* sodium antimonite(001) surface (C2/c), d_slab = 8.7 Å: DFT (LDA) surface formation energy 0.6 J/m^2
* 2H-tantalum disulfide (P6_3/mmc), free-standing 2D crystal, N = 5 layers: PBE+D3(BJ) cleavage energy 0.6 J/m^2
* delta′-NbN (P63/mmc), (11-20) surface, 10.4 Å film: DFT-PBEsol (remark: doubtful: it includes the strain energy of another functional's geometry) surface formation energy 2.9 J/m^2
* trigonal barium disilicide(11-20) surface (P-3m1), d_slab = 6.1 Å: DFT-r2SCAN N(E) within ~0.2 eV of E_F 0.538 states/eV per atom
* antifluorite magnesium stannide(111) surface, d_slab = 15.7 Å: revPBE valence band maximum below the vacuum level 3.2 eV
* HfS2Se2Zr (Pm), neutral Hf self-interstitial, simulation box of 24 atoms: r2SCAN+D3(BJ) largest displacement of a host atom 0.175 Å
* MoN4TaW2 (P3m1): PET-MAD-S 1.6 (machine-learned potential) stiffness matrix element C44 178.1 GPa
* Na3Li3Sb2 (P3m1), (11-20) surface, 10.1 Å film: PBE+D3 EA 2.7 eV
* Mg7S8Zn (Cmmm), neutral Mg-site vacancy (site 2 of 4), simulation box of 32 atoms: DFT-r2SCAN mean outward displacement of first-shell atoms from the defect site 0.083 Å, largest displacement of a host atom 0.086 Å
* Pb3Se2SnTe2 (I4/mmm): DFT (LDA) (remark: doubtful: the cell and its end members may not have kept one structure) enthalpy of mixing ΔH_mix from the P4/mmm end members Pb2SeTe and Sn2SeTe -2.777 meV/atom
* rock salt scandium nitride(001) surface (Fm-3m), d_slab = 6.7 Å: DFT-PBEsol mean nearest-neighbor separation 2.178 Å, vertical distance between the film's topmost and bottommost nuclei 4.372 Å, closest atom–atom distance 2.171 Å
* MoSi6W2(001) surface (Fmmm), d_slab = 6.8 Å: MACE-MPA-0 (machine-learned potential) surface formation energy 2.0 J/m^2
* GeN8Si2SnZn4 (P1): DFT-PBE CBM effective mass 0.22 mₑ
* Mo2W, (001) thin film, ≈13-Å-thick layer, film plane {110} in the underlying cubic frame, outermost Mo exchanged for Ru: DFT-PBEsol mean nearest-neighbor separation 2.609 Å, vertical distance between the top and bottom atoms 10.73 Å, shortest interatomic distance between a substituted site and the remainder of the film 2.558 Å
* In7PAs6 (R3), Pb substituting for In (site 1 of 3), 1 in 14: r2SCAN+rVV10 (remark: doubtful: it includes the strain energy of another functional's geometry) substitution energy E_sub 1.5 eV
* Ge3C (Cm), Al substituting for Ge (site 7 of 9), 5.56% Al: GFN1-xTB (tight binding) calculated energy separation between the highest filled and lowest empty states 0.000 eV
* As4MoNb (C2/m): DFT-PBEsol (remark: doubtful: it includes the strain energy of another functional's geometry) E_f -0.2 eV atom⁻¹
* orthorhombic ruthenium diboride(100) surface, d_slab = 14.2 Å: DFT-r2SCAN surface formation energy 2.7 J/m^2
* MoO6W (Pm), free-standing 2D crystal, N = 2 layers: rev-vdW-DF2 cleavage energy 0.3 J/m^2
* diamond (carbon), (110)-oriented surface, hydrogen-terminated film, 5.0 Å thick: DFT-PBEsol valence band maximum below the vacuum level 3.5 eV
* Cd2Mg3O5(010) surface (Immm), d_slab = 4.4 Å: DFT-PBE EA 3.4 eV
* As2Se2S, sheet: DFT-PBE EA 3.8 eV
* Cs2I6Pd(100) surface (I4/mmm), d_slab = 13.8 Å: DFT-PBE valence band maximum below the vacuum level 5.9 eV
* fluorite-type nickel disilicide(111) surface, d_slab = 12.6 Å: DFT (LDA) E_vac − E_F 4.8 eV [experiment: NiSi2 (Fm-3m): work function = 5.03 eV]